strontium dialuminate (space group No. 15), lanthanum substituting for strontium by r²SCAN with HSE06 band edges (remark: further charges may be stable) → number of unpaired electrons (q = +1) 0.00, number of unpaired electrons (q = 0) 1
La2CuGaSe5 (space group No. 36), nitrogen substituting for selenium, Wyck. 4a, frac. coords. 0 0.29 0.03 by HSE06 → ε(0/1−) − E_v 0.53 eV, E_c − ε(0/1−) 0.87 eV
MgBe2Te3 (space group No. 9), nitrogen substituting for tellurium, Wyckoff position 4a at (0.36, 0.4, 0.1), chemical potentials most favourable to the defect by r²SCAN+rVV10 with HSE06 band edges → formation energy E_f of the defect with charge 0 for a Fermi level at the top of the valence band 2.99 eV, formation energy E_f of the defect with charge -1 for a Fermi level at the top of the valence band 3.08 eV
(110)-oriented Fe4Pt surface (space group No. 87), Fe termination above Fe and Fe by r²SCAN → workfunction 3.93 eV
CrB4 (space group Immm), (001) surface, ending in 2 B over Cr by r²SCAN → tensile surface stress τ averaged over in-plane directions 5.4 N/m
(010)-oriented Sr2TmTaO6 surface (space group No. 14), O termination above O and SrO, from the bulk band edges by r²SCAN (remark: 4f levels left out) → ionization potential (IP) 6.54 eV
brannerite-type zinc metavanadate (space group No. 12), nickel substituting for zinc, Δμ at the growth limit of lowest defect ΔH_f by r²SCAN with HSE06 band edges → E_form (E_F at midgap) 0.12 eV
actinium chloride (space group No. 176), strontium substituting for actinium by DD-RSH-CAM (remark: further charges may be stable) → ε(1+/1−) − E_v 1.62 eV, E_c − ε(1+/1−) 6.33 eV
(110)-oriented SrCa3F8 surface (space group No. 221), Ca2F4 termination above SrCaF4, from the bulk band edges by r²SCAN → ionization potential (IP) 7.88 eV
germanium, complex formed by a substitutional arsenic impurity and a substitutional tin impurity by HSE06 → complex binding energy for As_Ge¹⁺ + Sn_Ge⁰ -> (As_Ge-Sn_Ge)¹⁺ (isolated defects minus complex) 0.12 eV
(31-1)-oriented MgGa2F6 surface (space group No. 15), F termination above 2 F by r²SCAN → tensile surface stress τ averaged over in-plane directions 0.2 N/m
(01-18)-oriented rhombohedral antimony telluride surface, Te termination above Sb by r²SCAN+rVV10 → E_surf 0.33 J/m^2